First-principles data

HSE06 (relaxed in HSE06) run on F_O in a-InGaZnO4 (cooling rate 270 K/ps), O site originally coordinated by Ga (1.88 Å), two In (2.08 and 2.36 Å) and Zn (2.28 Å) (remark: a learned potential made the glass; not checked against measurements; one site in one model) finished: reaction energy for filling the oxygen vacancy with ½F2 (charge state 0 → +1, Fermi level at the CBM, negative if favorable) = -3.75 eV, reaction energy for filling the oxygen vacancy with ½F2 (charge state +2 → +1, Fermi level at the CBM, negative if favorable) = -4.33 eV
DD-PBE0 run on F on O's site in amorphous In-Ga-Zn oxide (In:Ga:Zn = 5:1:3), at an O site originally bonded to Zn at 1.99 Å, In at 2.05 Å, In at 2.09 Å (remark: a learned potential made the glass; not checked against measurements; one site in one model) finished: reaction energy for filling the oxygen vacancy with ½F2 (charge state 0 → +1, Fermi level at the CBM, negative if favorable) = -4.12 eV, reaction energy for filling the oxygen vacancy with ½F2 (charge state +2 → +1, Fermi level at the CBM, negative if favorable) = -4.80 eV